Formula  System  Method  Remark  Result
Si(001)/SiO$_{2}$/HfO$_{2}$ stack on the silicon substrate  interface 1, the upper (001) face of Si against SiO2  HSE06  one small model of the interface; this method missed its lab check  hole barrier from Si into amorphous SiO$_{2}$ (VBM of Si minus VBM of amorphous SiO$_{2}$) 3.95 eV; conduction-band discontinuity ΔE$_{c}$, amorphous SiO$_{2}$ minus Si 2.39 eV
stack of nitrided GeO2 on Ge(001)  heterointerface 2  HSE06  one small model of the interface; this method missed its lab check  hole barrier from Ge into amorphous GeO$_{2}$ (VBM of Ge minus VBM of amorphous GeO$_{2}$) 3.35 eV; conduction-band discontinuity ΔE$_{c}$, amorphous GeO$_{2}$ minus Ge 1.17 eV